Simulation summary

r2SCAN+rVV10//rev-vdW-DF2 predicts that Ru(0001) slab with adsorbed cyclo[C(C(CH3)2)CH(O)CHC(CH2)CHCH] (remark: the same calculation in rev-vdW-DF2 missed its lab check) has a ΔEf (vs. CH4(g), H2O(g), H2(g)) of 8.12 eV.
r2SCAN+rVV10//rev-vdW-DF2 predicts that O-precovered Rh(211) (16.9 O per nm²) with adsorbed CH (slab cell with a surface area of 1.07 nm²) (remark: the same calculation in rev-vdW-DF2 missed its lab check on clean surfaces; the surface itself rearranges; an adsorbed state may be short-lived; the layer has a lower arrangement that the search missed; may include a further rebuilding of the surface; the layer is metastable; the slab's lower magnetic state isn't used) has an energy of formation from CH4(g) and H2(g) of 1.06 eV and a ΔE_ads relative to the clean surface (positive = weaker adsorption) of 0.56 eV.
r2SCAN meta-GGA predicts that N on O's site in amorphous InGaZnO4 (cooled at 3 K/ps) (at an O site originally bonded to Ga at 1.84 Å, Ga at 1.86 Å, In at 2.20 Å, Fermi level at the conduction band minimum, against ½N2 and ½O2) (remark: a learned potential made the glass; not checked against measurements, and a related check on crystals missed; one site in one model; includes a lasting rearrangement of the glass) has a ΔEf (charge +1) of 5.74 eV.
rev-vdW-DF2 gives atomic H adsorbed on Ir(111) precovered with 1.2 (MeCp) per nm² (1.61 nm² cell) (remark: this method missed its lab check on clean surfaces) a formation energy relative to H2(g) of -0.43 eV.
rev-vdW-DF2 gives SiOC(CH3)(CHC(CH3)(O)) adsorbed on the Mo (321) facet (remark: this method missed its lab check) a formation energy with CH4(g), H2O(g), SiH4(g) and H2(g) as reference species of 0.79 eV.
optB88-vdW//rev-vdW-DF2 predicts that CH2NHC* on Si-terminated CoSi2(111) (remark: the same calculation in rev-vdW-DF2 missed its lab check) has a ΔEf (vs. CH4(g), NH3(g), H2(g)) of 2.74 eV.
RPBE//rev-vdW-DF2 predicts that CH3CH2C(ads) on TiSi2(021) (C49 structure, Si termination, a < c < b) (remark: the same calculation in rev-vdW-DF2 missed its lab check) has an energy of formation from CH4(g) and H2(g) of 2.87 eV.